Simulation summary

Q: What does HSE give for the (11-20) surface of CoPdNi2 [R3m] (6.4 Å film) (remark: doubtful: the cells may be in different spin or electronic states, so their differences needn't come from the stated change)?
A: The density of states within about 0.2 eV of the Fermi level is 0.202 states/eV per atom and the spin polarisation near the Fermi level is 14.16 %.

Task: estimate the GGA-PBEsol result for PdZnIr₂La₂ [C2/m].
Answer: density of states within about 0.4 eV of the Fermi level 0.497 states/eV per atom, shear modulus (Hill average) 47.29 GPa, Young's modulus (Hill average) 127.5 GPa, energy of mixing from LaIrPd and LaIrZn in the Imma structure -59.79 meV/atom, Poisson's ratio (Hill average) 0.348 and longitudinal speed of sound in a polycrystal 4.054 km/s

Q: What does r²SCAN give for a neutral yttrium vacancy defect (next to 4 Ga and 3 Pd) in GaPdY₂ [P2₁/m] (supercell size: 32 atoms, reference: pure elements)?
A: The formation energy is 3.11 eV.

Q: What does GGA-PBEsol give for CrNbTe₅ [P2₁/m]?
A: The density of states within about 0.4 eV of the Fermi level is 0.348 states/eV per atom, the spin polarisation near the Fermi level is 28.28 %, the shear modulus (Hill average) is 19.43 GPa, the Young's modulus (Hill average) is 49.49 GPa, the largest spin moment on one atom is 2.907 μB and the Poisson's ratio (Hill average) is 0.273.

Q: What does HSE give for the (100) surface of Na2MgSnSe4 [I-4] (10.3 Å film)?
A: The calculated band gap is 2.66 eV.

Task: estimate the PET-MAD-S 1.6 (machine-learned potential) result for a (110)-oriented SnSr₂S₃ surface [C2/c] (10.8 Å thick film).
Answer: surface energy 0.62 J/m2

Task: estimate the SevenNet-0 (machine-learned potential) result for indium on the zinc site (site 1 of 2) in ordered ZnSn₀.₅Ge₀.₅N₂ [I4̄] (sublattice concentration 1/8).
Answer: substitution energy 0.41 eV

Q: What does r²SCAN give for RuTa₂ZrBa₄O₁₂ [R3̄m]?
A: The calculated band gap is 1.29 eV.

Q: What does HSE give for Ga₂Pt₇Ba₃ [C2/m]?
A: The density of states within about 0.4 eV of the Fermi level is 0.303 states/eV per atom.

Task: estimate the PET-OMAD-S (machine-learned potential) result for AuAgCaSiS₄ [C2] (remark: doubtful: it relaxed to a cell whose proportions differ from the given one's by over 8%).
Answer: volume 21.1 Å³/atom

Task: estimate the r²SCAN result for lutetium on the scandium site (14-fold site) in Sc₃Mg₅ [Cmmm] (sublattice concentration 1/12).
Answer: density of states within about 0.4 eV of the Fermi level 0.786 states/eV per atom

Task: estimate the r²SCAN+rVV10 result for a neutral W vacancy (next to 6 Se) in NbW3S2Se6 [Imm2] (24-atom cell).
Answer: mean outward shift of the defect site's first shell of neighbours 0.017 Å and largest shift of a host atom 0.486 Å